Calculated properties

Task: estimate the ωB97M-V//r2SCAN+rVV10 result for the etch step (*O)2Si(OH)2 + H2O(g) + H2O(g) → (*O)Si(OH)3 + *OH + H2O(g) (H2O breaking the Si-O back bond, with a second H2O as the proton's relay) on OH-covered amorphous SiO₂ (4.1 nm⁻²) (initial d(Si–O) = 1.60, 1.63, 1.64, 1.64 Å at one Si site, 1.45 nm² supercell) (remark: not checked against measurements; a better way to the gas may need less; one patch of a glass that a learned potential made; one site of one small amorphous model; the surface is metastable, as it has a lower form).
Answer: E_des(product) 0.68 eV